First-principles data

LaIn2BiS4 (space group P2/m) | DFT-PBEsol | bulk modulus B 44 GPa